{"formula": "amorphous SiO2 with 4.1 OH per nm²", "case": "reaction O-H* + Si2Cl6 → O-SiCl3* + SiHCl3 (first ligand exchange; SiCl3 = trichlorosilyl), 1.45 nm² cell", "xc": "RPBE//r²SCAN+rVV10", "remark": "not checked against measurements; one patch of a glass that a learned potential made", "adsorption energy E_ads of the reactant (negative = exothermic) [eV]": 0.48, "net energy change from isolated reactants to isolated products [eV]": -0.99, "net energy change from isolated reactants to isolated products at the most favorable site examined [eV]": -0.92, "energy of the adsorbed products relative to the separated reactants, prior to desorption [eV]": -0.61, "ΔE_des (gaseous product) [eV]": -0.38}